Within HSE06@PBE, Li2CdZnP2 (space group R3m) (+2% biaxial strain in the (0001) plane) is found to have a theoretical energy band gap of 1.6 eV.